When atomic Si adsorbate/Mo(111) system is calculated with rev-vdW-DF2, the shortest bond from adsorbate Si to surface Mo is 2.50 Å.